r2SCAN meta-GGA run on single F atom inserted into amorphous Ti42C17N41, saddle point that sets the percolation threshold energy in one cell, nearby Ti at 1.99, 2.03 and 2.50 Å, not ZPE-corrected (remark: not checked against measurements; a cell of the glass isn't fully settled; the settled glass's own saddles weren't calculated, which makes the barrier unsure; for H in metallic glasses such barriers are mostly above the measured ones; a learned potential made the glass) finished: Ea for permeation from F2(g) per atom = -1.69 eV
LC-ωPBE-D3(BJ)/SMD//B3LYP-D4 run on Si-C bond breaking by HF in the water-solvated Si(CH3)(OH)2-CH3 cluster model of a low-permittivity organosilicate, dissociative route in 1 M etchant with 3 extra explicit solvent waters (remark: this method missed its lab check) finished: free energy of the pre-reaction complex with respect to the isolated reactants at 25 °C = 21.3 kJ mol⁻¹, Gibbs energy of the first transition state relative to the separated reactants (Si-C breaks and 3 H transfers, 25 °C) = 167.7 kJ/mol, free-energy change at 25 °C from the separated reactants to the intermediate with the bond broken and the site left vacant = 125.3 kJ mol⁻¹, ΔG of the product complex vs. separated reactants (25 °C) = -89.9 kJ mol⁻¹
RPBE//r2SCAN+rVV10 run on α-cristobalite SiO2(101) with 4.9 single silanols per nm², reaction O-SiMe(NMe2)2* + H2O → O-SiMe(NMe2)(OH)* + HNMe2 (co-reactant's ligand exchange; following O-H* + SiMe(NMe2)3 → O-SiMe(NMe2)2* + HNMe2; the grafted Si is bonded to one O of the surface), 1.63 nm² cell (remark: not checked against measurements; includes a rearrangement after desorption; the by-product is still bonded) finished: ΔE for desorption of the volatile product = -1.21 eV
r2SCAN meta-GGA run on amorphous 1:2:1 indium-gallium-zinc oxide, Zn atom (neighbours O at 1.98, 1.98, 2.00 and 2.01 Å; nearest metal Ga at 2.79 Å), sample 6, generated by quenching, no defect introduced (remark: not checked against measurements; a learned potential made the glass) finished: Zn 1s binding energy shift in the initial-state approximation, relative to the Zn mean in the pristine film = 0.02 eV
CCSD(T)//ωB97X-D3(BJ) run on dissociative ionization of gaseous SnCl3(NCO) into SnCl2(NCO) + Cl⁺ + 2 e⁻ by electron impact (remark: not checked against measurements) finished: 0 K thermochemical limit for the reaction = 16.53 eV
DD-r2SCAN run on gallium(III) arsenide, substitutional W on the Ga site, lowest-energy configuration for each charge state finished: defect relaxation volume in charge state +1 at EF = E_VBM = 5.5 Å³, relaxation volume for q = +1, EF at the CBM = 23.7 Å³, change in formation energy per unit tensile biaxial strain in the (001) plane for charge state +1 with the Fermi level at the valence band maximum = -29 meV/%, formation energy strain slope, uniaxial tension ∥ [110], q = +1, EF − E_VBM = 0 = -14 meV/%
HSE06 on r2SCAN geometries run on amorphous In-Zn oxide (In:Zn = 1:1), Zn atom (neighbours O at 1.91, 1.95 and 1.99 Å; H at 1.64 Å; nearest metal Zn at 2.62 Å; 1.64 Å from the defect) at interstitial H (charge -1; as H on metal; nearest metals Zn at 1.6 Å, Zn at 1.7 Å, In at 3.3 Å, Zn at 3.5 Å and In at 3.6 Å) (remark: such values missed their lab check; a learned potential made the glass; usually not the lowest form at this charge) finished: QCC C_Q for Zn-67 = 13.8 MHz, asymmetry parameter η of the electric field gradient tensor = 0.63
HSE06 ΔSCF run on SiO2 layer on the (110) surface of silicon, Si atom (bonded to 1 F at 1.59 Å, 2 O at 1.60 to 1.61 Å and 1 Si at 2.32 Å; bonded to the added F; 1.3 Å into the amorphous SiO2 from the interface) at a Si dangling bond (backed by two O and one Si) with added F (charge 0; 1.7 Å into the amorphous SiO2 from the interface) in a stack (remark: atoms' shifts narrowly missed their lab check; one small model of the interface; the frozen core made Si's shifts 12% too large in test molecules) finished: EB(Si 2p, with defect) − EB(Si 2p, same atom without defect) = 0.85 eV
r2SCAN meta-GGA run on amorphous In-Zn mixed oxide with a molar In-to-Zn ratio of 1:2, O atom (bonded to 2 In and 2 Zn; 2.92 Å from the defect) at an O vacancy holding one H (charge +1; as H on metal; the missing O was bonded to 2 In and 2 Zn; nearest metals Zn at 2.0 Å, In at 2.1 Å, Zn at 2.1 Å, In at 2.5 Å and Zn at 2.9 Å) (remark: not checked against measurements; a learned potential made the glass; without the cell's charged background, about 0.2 eV higher per unit of positive charge; with the core hole its sign may differ) finished: O 1s binding energy shift in the initial-state approximation, relative to the O mean in the pristine film = -0.12 eV, initial-state chemical shift of the O 1s XPS binding energy from the same atom's defect-free value = 0.02 eV
harmonic transition-state theory on optB88-vdW//rev-vdW-DF2 run on reaction Ru(CH2CHCHCH2)(PhEt)* → Ru(CH2CHCHCH2)* + PhEt* on Ru(0001) precovered with 7.5 NH per nm², 1.59 nm² cell, PhEt: ethylbenzene (remark: the same calculation in rev-vdW-DF2 missed its lab check on clean surfaces' barriers; the layer has a lower arrangement that the search missed; the saddle has no imaginary mode on a rigid slab; may be too fast, as any rise to the separated fragments isn't counted) finished: log10(reaction probability per collision from the gas) at 300 °C, site blocking by the layer ignored = 0.0
r2SCAN meta-GGA run on amorphous Ga2O3 (a-Ga2O3), O atom (bonded to 3 Ga; to 2 Ga without the defect; 2.47 Å from the defect) at interstitial H (charge -1; as H on metal; nearest metals Ga at 1.7 Å, Ga at 1.8 Å, Ga at 2.6 Å, Ga at 2.9 Å and Ga at 3.2 Å) (remark: not checked against measurements; a learned potential made the glass; usually not the lowest form at this charge; without the cell's charged background, about 0.2 eV higher per unit of positive charge; with the core hole its sign may differ) finished: O 1s binding energy shift in the initial-state approximation, relative to the O mean in the pristine film = -0.32 eV, initial-state chemical shift of the O 1s XPS binding energy from the same atom's defect-free value = 0.04 eV
ωB97M-V//r2SCAN+rVV10 run on bare (110) face of rutile TiO2, reaction H2 → H* + H* (dissociative adsorption), surface cell area 1.15 nm² (remark: r2SCAN+rVV10 missed its lab check on barriers; a product with both H on O may be much lower; sensitive to the slab's thickness) finished: activation energy of the reverse reaction = 0.75 eV
one-shot HSE06 on r2SCAN+rVV10 orbitals and geometries run on a free-standing (100) film of 6 cation layers cut from polar orthorhombic (Pca21) HfO2, polar axis c, with 2 H2O taken up on each face per 25 Å² cell (remark: the same calculation in r2SCAN+rVV10 missed its lab check; the bare film is only metastable) finished: adsorption energy per H2O relative to the bare film (negative if favorable) = -1.187 eV
PBEsol ΔSCF on r2SCAN+rVV10 geometries run on pristine β-Si3N4(0001), O atom (in C3H7O; bonded to C, and to Si of the surface) of reacted AlMe2(OiPr) (split into Al (on N), 2 × CH3 (on Si) and C3H7O (on Si)), surface concentration Γ = 0.67 nm⁻² (remark: its lab check passed, but had no case like this; the surface is metastable, as it has a lower form; other products may be lower) finished: O 1s binding energy (referenced to the vacuum level of the adsorbate-free surface, calibrated to one measured line) = 537.55 eV
PBEsol ΔSCF on r2SCAN+rVV10 geometries run on Cl/Si(100)-(2×1) (1 ML, one Cl per dimer atom), C atom (in C4H11N; bonded to 3 H and C; one of 3 alike) of reacted tBuNH2 (bonded to the surface, from which Cl came loose), surface concentration Γ = 0.85 nm⁻² (remark: other products may be lower) finished: C 1s binding energy (referenced to the vacuum level of the adsorbate-free surface, calibrated to one measured line) = 290.24 eV
one-shot HSE06 on r2SCAN+rVV10 orbitals and geometries run on substrate-free ZrO2 film 6 cation layers thick, cut parallel to the (111) plane of the monoclinic P21/c crystal, unpassivated, 1 Al on Zr sites plus 1 interstitial H per 49 Å² surface cell, dopants in the subsurface cation layer (remark: not checked against measurements) finished: solution energy (corundum and H2O consumed, monoclinic ZrO2 formed) = 0.866 eV per Al
PBEsol on HSE06 geometries run on rutile germania, substitutional Ga on the Ge site neighboring substitutional Si on the Ge site, charge +1, spin 1, about Cs symmetry, nucleus: O with 1 Si at 1.83 Å and 2 Ge at 1.92 Å, 4.86 Å from the atom with the most spin, mean of 2 alike (remark: not a gapped ground state in this method) finished: Fermi contact hyperfine coupling a_iso of ¹⁷O = -3.18 MHz, ¹⁷O dipolar hyperfine coupling T (A∥ = a_iso + 2T) = -6.70 MHz, ¹⁷O quadrupole coupling constant = 6.11 MHz, atomic spin population (Voronoi partitioning) = 0.084 electrons
r2SCAN+rVV10 on rev-vdW-DF2 geometries run on Ta(110) (clean surface), ordered monolayer of the sulfonic acid C6H6O3S (R-SO3H → RSO3* + ½ H2, R = phenyl), Γ = 3.72 molecules nm⁻², 2/cell (remark: not checked against measurements; a ring has leant over, and binds through its carbons) finished: ΔE_rxn per molecule (vs uncoated surface + gas, negative if favourable) = -4.03 eV
LAK on r2SCAN geometries run on heavily cadmium-doped GaAlAs2 (P-4m2) with 12.5% aluminum-site substitution (1.4×10²¹ cm⁻³), ordered alloy, neutral dopants in a periodic supercell, undoped r2SCAN lattice parameters, without SOC (remark: the same calculation in HSE06 missed its lab check) finished: shift of the absorption edge to higher energy = 0.096 eV
HSE06 on r2SCAN+rVV10 geometries run on wurtzite ZnO with Ca on 8.33% of the cation sites, (0001) film at +3% biaxial strain, one quasi-random Zn44Ca4O48 cell, lowest unconstrained path found for polarization reversal in 48 formula units finished: calculated electronic band gap (at the transition state) = 2.81 eV
PBEsol on r2SCAN geometries run on titanium monocarbide (space group #225), Fe diffusion via vacancies, occupying the Ti lattice site, associated with a missing Ti atom (remark: not checked against measurements; an upper bound; a lower path may be missing; activation energies built on it missed their lab check) finished: migration energy for three-dimensional diffusion = 6.39 eV, E_saddle,max (solute hops) − E_min (solute–vacancy pair) = 6.27 eV
r2SCAN molecular dynamics run on N-modified Cu(111) (9.1 N nm⁻² added to the bare surface), recoil ejection of N from the surface, primary knock-on atom N in the topmost position, 3 N–Cu bonds to the slab, directed along the normal toward vacuum, 0.66 nm² cell, 0 K (remark: this method missed its lab check on differences between elements' cohesive energies) finished: minimum recoil kinetic energy needed to escape the surface = 5.60 eV, Eth(recoil)/E_removal(frozen atoms) = 1.03
rev-vdW-DF2 run on Al-terminated NiAl(100) with an adsorbed O atom (remark: this method missed its lab check) finished: reaction energy of formation from gaseous H2O and gaseous H2 = -1.82 eV
HISS run on O_i in a-InGaZnO4 (quench rate 270 K/ps), at a site where it rests at charge 0 as a peroxide ion, with O bonded to Ga at 1.84 Å, Zn at 2.01 Å, and O bonded to In at 2.13 Å (remark: a learned potential made the glass; not checked against measurements, and a related check on crystals missed; a single hole may be bound too weakly; one site in one model; a lower form of another sort isn't counted) finished: effective correlation energy U = -0.69 eV
r2SCAN meta-GGA run on amorphous In-Ga mixed oxide with a molar In-to-Ga ratio of 2:1, In atom (bonded to 6 O; 2.07 Å from the defect) at an O vacancy (charge +2; the missing O was bonded to 2 In and 1 Ga; nearest metals In at 2.0 Å, In at 2.1 Å, Ga at 2.4 Å, In at 2.9 Å and Ga at 3.4 Å) (remark: such values missed their lab check, which had only other elements; a learned potential made the glass; includes a lasting rearrangement of the glass) finished: ¹¹⁵In quadrupolar coupling constant C_Q = 175 MHz, asymmetry parameter η of the electric field gradient tensor = 0.76
r2SCAN meta-GGA run on niobium mononitride (space group #187), substitutional Os on the N site (remark: not checked against measurements; may not be converged with the cell's size) finished: dissolution energy of Os with bulk Os and N2 as reference states = 11.10 eV
LAK on r2SCAN geometries run on amorphous In-Ga mixed oxide with a molar In-to-Ga ratio of 1:5, Ga atom (bonded to 5 O at 1.88 to 2.03 Å), sample 3, generated by quenching, no defect introduced (remark: such values missed their lab check; a learned potential made the glass) finished: C_Q(⁷¹Ga) = 10.0 MHz
r2SCAN meta-GGA run on baddeleyite (zirconium dioxide), substitutional C on the O site neighboring substitutional Mg on the Zr site, charge -2, at a 3-fold site of O, C1 symmetry, atom: the defect's C, with 1 O and 3 Zr as neighbours finished: largest eigenvalue of the on-site force-constant matrix (all other atoms held fixed) = 24.4 eV/Å², second-largest eigenvalue of the single-atom Hessian (all other atoms frozen) = 10.2 eV/Å², on-site force constant along the softest direction (all other atoms fixed) = 8.94 eV/Å²
DD-RSH-CAM run on paraguanajuatite (bismuth(III) selenide), substitutional Mo on the Bi site finished: nearest-neighbor Mo-Se distance (charge state 0) = 2.64 Å, displacement of Mo from the lattice site in charge state 0 = 0.28 Å
r2SCAN molecular dynamics run on tungsten diselenide, selenium recoil atom, 2H stacking, CN = 3 (W), 150-atom cell, 0 K, cell parameters from r2SCAN+rVV10, launched in the [-0.18 -0.82 1 0.12] direction, 50° off the nearest bond, miss distance 0.8 Å from the W atom 4.1 Å in front, one MD trajectory, 51.4 eV PKA finished: primary knock-on atom (PKA) kinetic energy Ek at a simulation time of 61.3 fs = 6.59 eV, primary knock-on atom (PKA) kinetic energy Ek at a simulation time of 91.77 fs = 3.14 eV, primary knock-on atom (PKA) kinetic energy Ek at a simulation time of 139.07 fs = 0.51 eV, primary knock-on atom (PKA) kinetic energy Ek at a simulation time of 205.62 fs = 3.81 eV, primary knock-on atom (PKA) kinetic energy Ek at a simulation time of 311.57 fs = 1.44 eV, primary knock-on atom (PKA) kinetic energy Ek at a simulation time of 463.52 fs = 3.14 eV
r2SCAN-D4/SMD//B3LYP-D4 run on acid hydrolysis of the Sn–O bond in the SnO2 cluster model Sn(OH)3-OSn(OH)3 by aqueous H3O⁺, 6 additional explicit water molecules, 1 M etchant, hydrolysis (remark: this method missed its lab check; includes the metal's uptake of water; the metal may hold too few waters; forms with a further bridge, which can be much lower, were left out) finished: free energy of the pre-reaction complex with respect to the isolated reactants at 25 °C = -140.3 kJ mol⁻¹, Gibbs energy of the transition state relative to the separated reactants (Sn-O breaks and 2 H transfers, 25 °C) = -89.9 kJ/mol, ΔG of the product complex vs. separated reactants (25 °C) = -113.6 kJ mol⁻¹
rev-vdW-DF2 run on HI* on Al3Ti(110) (Al-terminated) with 6.4 I per nm² pre-adsorbed, 1.4 nm² surface supercell (remark: this method missed its lab check on clean surfaces; an adsorbed state may be short-lived; the layer has a lower arrangement that the search missed) finished: adsorption energy relative to that on the clean surface (positive = destabilized) = 0.02 eV